Calculated properties

According to r2SCAN, CuAl2-type Zr2Ni has a logarithmic average phonon frequency ω_log in r2SCAN of 12.1 meV, a clean-limit London penetration depth (r2SCAN) of 85 nm, a clean-limit coherence length (r2SCAN) of 43 nm, a superconducting gap variation over the Fermi surface (r2SCAN) of 42 % and a λ⟨ω²⟩ (r2SCAN) of 177 meV². At the r2SCAN level, Ti3Si2 (No. 127) shows a logarithmic average phonon frequency ω_log in r2SCAN of 27.8 meV and a λ⟨ω²⟩ (r2SCAN) of 319 meV². According to r2SCAN, Ru3Al2Si (No. 65) has a logarithmic average phonon frequency ω_log in r2SCAN of 22.9 meV and a λ⟨ω²⟩ (r2SCAN) of 227 meV². According to r2SCAN, TiTaRu2 (No. 225) has a logarithmic average phonon frequency ω_log in r2SCAN of 17.0 meV, a clean-limit London penetration depth (r2SCAN) of 53 nm, a clean-limit coherence length (r2SCAN) of 51 nm, a superconducting gap variation over the Fermi surface (r2SCAN) of 58 % and a λ⟨ω²⟩ (r2SCAN) of 267 meV².